At the HSE06@PBE level, InGa2Al3P6 (space group P31m) shows a calculated energy band gap of 2.3 eV.